Calculated properties

According to LAK on r2SCAN geometries, an In atom (bonded to 6 O; 3.86 Å from the defect) at an O vacancy (charge +2; the missing O was bonded to 4 In; nearest metals In at 2.1 Å, In at 2.3 Å, In at 2.5 Å, In at 2.6 Å and In at 3.3 Å) in amorphous ternary oxide containing indium and zinc in a mole ratio of 2 to 1 (remark: such values missed their lab check, which had only other elements; a learned potential made the glass; the sign means little, as η is near 1) has a ¹¹⁵In NMR quadrupolar coupling parameter C_Q of 192 MHz.